Computed values

[DFT-PBEsol] HfC, (001) film, about 14 Å thick, with Nb for the outermost Hf: mean distance to the nearest neighbour = 2.194 Å, height between the outermost atoms = 11.41 Å, distance from a replaced site to the nearest atom of the rest of the film = 2.037 Å
[DFT-PBEsol] LiGaS2 (Pna21), (100) surface, 6.5 Å film: mean distance to the nearest neighbour = 2.246 Å, distance between the film's outermost nuclei = 4.537 Å, shortest distance between two atoms = 2.198 Å
[DFT (r2SCAN)] hexagonal ScCd₃ (P6₃/mmc), (0001)-oriented surface, 9.6 Å thin film: mean distance to the nearest neighbour = 3.022 Å, distance between the film's outermost nuclei = 7.484 Å, shortest distance between two atoms = 3.007 Å
[DFT-PBEsol] hexagonal CoCu (P6̄m2), (112̄0)-oriented surface, 7.4 Å thin film: mean distance to the nearest neighbour = 2.364 Å, distance between the film's outermost nuclei = 6.155 Å, shortest distance between two atoms = 2.303 Å
[DFT-PBE] tetragonal Cd₂ZnTe₃ (I4̄m2), (100)-oriented surface, 4.6 Å thin film: mean distance to the nearest neighbour = 2.693 Å, distance between the film's outermost nuclei = 2.795 Å, shortest distance between two atoms = 2.592 Å
[DFT-PBEsol] trigonal InGaSb₂ (P3m1), (112̄0)-oriented surface, 6.7 Å thin film: mean distance to the nearest neighbour = 2.683 Å, distance between the film's outermost nuclei = 5.101 Å, shortest distance between two atoms = 2.619 Å
[DFT-PBEsol] ZrTiSi2 (Pmn21), (110) surface, 9.7 Å film: mean distance to the nearest neighbour = 2.503 Å, distance between the film's outermost nuclei = 9.311 Å, shortest distance between two atoms = 2.399 Å
[DFT-PBEsol] trigonal Ti₄Al₂CN (P3̄m1), (101̄0)-oriented surface, 10.4 Å thin film: mean distance to the nearest neighbour = 2.226 Å, distance between the film's outermost nuclei = 9.208 Å, shortest distance between two atoms = 2.002 Å
[DFT-PBEsol] orthorhombic HfPtSi (Pnma), (010)-oriented surface, 7.7 Å thin film: mean distance to the nearest neighbour = 2.506 Å, distance between the film's outermost nuclei = 6.220 Å, shortest distance between two atoms = 2.359 Å
[DFT-PBEsol] hexagonal MoP (P6₃/mmc), (101̄0)-oriented surface, 5.5 Å thin film: mean distance to the nearest neighbour = 2.397 Å, distance between the film's outermost nuclei = 4.690 Å, shortest distance between two atoms = 2.371 Å
[DFT-PBEsol] tetragonal Ti₂PdZn (P4/mmm), (110)-oriented surface, 4.5 Å thin film: mean distance to the nearest neighbour = 2.643 Å, distance between the film's outermost nuclei = 3.013 Å, shortest distance between two atoms = 2.609 Å
[DFT-PBE] Ni3Sn-type MoRh₃, (0001)-oriented surface, 8.7 Å thin film: mean distance to the nearest neighbour = 2.604 Å, distance between the film's outermost nuclei = 6.512 Å, shortest distance between two atoms = 2.598 Å
[DFT-PBE] monoclinic YNbO₄ (P2/c), (001)-oriented surface, 8.0 Å thin film: mean distance to the nearest neighbour = 1.946 Å, distance between the film's outermost nuclei = 7.316 Å, shortest distance between two atoms = 1.840 Å
[DFT-PBEsol] tetragonal YInN₂ (P4/mmm), (110)-oriented surface, 9.5 Å thin film: mean distance to the nearest neighbour = 2.312 Å, distance between the film's outermost nuclei = 7.172 Å, shortest distance between two atoms = 2.276 Å
[DFT (r2SCAN)] CsCl-type LiAg (Pm3̄m), (110)-oriented surface, 11.1 Å thin film: mean distance to the nearest neighbour = 2.676 Å, distance between the film's outermost nuclei = 9.319 Å, shortest distance between two atoms = 2.603 Å
[DFT-PBEsol] trigonal Cd₃SSe₂ (P3̄m1), (101̄0)-oriented surface, 6.8 Å thin film: mean distance to the nearest neighbour = 2.532 Å, distance between the film's outermost nuclei = 5.589 Å, shortest distance between two atoms = 2.436 Å
[DFT (LDA)] hexagonal MgS (P6₃mc), (101̄0)-oriented surface, 6.9 Å thin film: mean distance to the nearest neighbour = 2.354 Å, distance between the film's outermost nuclei = 6.676 Å, shortest distance between two atoms = 2.313 Å
[DFT-PBEsol] brannerite-type CdV2O6 (C2/m), (010) surface, 3.5 Å film: mean distance to the nearest neighbour = 1.750 Å, distance between the film's outermost nuclei = 2.545 Å, shortest distance between two atoms = 1.671 Å
[DFT (r2SCAN)] ferroselite (FeSe₂), (010)-oriented surface, 8.7 Å thin film (remark: doubtful): mean distance to the nearest neighbour = 2.318 Å, distance between the film's outermost nuclei = 7.305 Å, shortest distance between two atoms = 2.256 Å
[PBE+D3(BJ)] trigonal MoSeTe (P3̄m1), 2D sheet, layer number N = 1: mean distance to the nearest neighbour = 2.599 Å, height between the outermost atoms = 3.495 Å, lattice constant a = 3.393 Å
[DFT-PBEsol] tetragonal YNi₂Si₂ (I4/mmm), (100)-oriented surface, 3.9 Å thin film: mean distance to the nearest neighbour = 2.334 Å, distance between the film's outermost nuclei = 2.366 Å, shortest distance between two atoms = 2.248 Å
[DFT (r2SCAN)] hexagonal NbP (P6̄m2), (112̄0)-oriented surface, 8.2 Å thin film: mean distance to the nearest neighbour = 2.487 Å, distance between the film's outermost nuclei = 6.648 Å, shortest distance between two atoms = 2.443 Å
[DFT-PBEsol] tetragonal NbSiAs (P4/nmm), (100)-oriented surface, 13.9 Å thin film: mean distance to the nearest neighbour = 2.569 Å, distance between the film's outermost nuclei = 12.17 Å, shortest distance between two atoms = 2.428 Å
[DFT-PBEsol] rhombohedral Pb₂CGe (R3m), (112̄0)-oriented surface, 4.9 Å thin film: mean distance to the nearest neighbour = 2.214 Å, distance between the film's outermost nuclei = 3.477 Å, shortest distance between two atoms = 1.367 Å
[DFT-PBEsol] tetragonal BaMg₂Pb₂ (P4/nmm), (100)-oriented surface, 4.9 Å thin film: mean distance to the nearest neighbour = 3.047 Å, distance between the film's outermost nuclei = 2.962 Å, shortest distance between two atoms = 2.867 Å
[PBE+D3(BJ)] rhombohedral ScSbSe₂Te (R3m), 2D sheet, 2-layer slab: mean distance to the nearest neighbour = 2.803 Å, height between the outermost atoms = 16.40 Å, mean spacing of the layers = 9.624 Å
[DFT-PBE] TiSiC2 (P63mc), (11-20) surface, 6.4 Å film: mean distance to the nearest neighbour = 1.873 Å, distance between the film's outermost nuclei = 4.956 Å, shortest distance between two atoms = 1.791 Å
[DFT-PBE] rhombohedral Mg₂CdZnO₄ (R3m), (112̄0)-oriented surface, 7.8 Å thin film: mean distance to the nearest neighbour = 1.983 Å, distance between the film's outermost nuclei = 8.374 Å, shortest distance between two atoms = 1.791 Å
[DFT (r2SCAN)] tetragonal Nb₃MoCN₂ (I4mm), (100)-oriented surface, 8.7 Å thin film: mean distance to the nearest neighbour = 2.116 Å, distance between the film's outermost nuclei = 7.005 Å, shortest distance between two atoms = 2.057 Å
[DFT-PBEsol] Pt2GeSi (Pmn21), (100) surface, 7.3 Å film: mean distance to the nearest neighbour = 2.403 Å, distance between the film's outermost nuclei = 5.827 Å, shortest distance between two atoms = 2.340 Å
[DFT-PBEsol] rhombohedral BeCdSSe (R3m), (112̄0)-oriented surface, 5.8 Å thin film: mean distance to the nearest neighbour = 2.180 Å, distance between the film's outermost nuclei = 4.339 Å, shortest distance between two atoms = 2.003 Å
[DFT-PBE] orthorhombic TiSi (Cmmm), (010)-oriented surface, 10.5 Å thin film: mean distance to the nearest neighbour = 2.642 Å, distance between the film's outermost nuclei = 8.511 Å, shortest distance between two atoms = 2.641 Å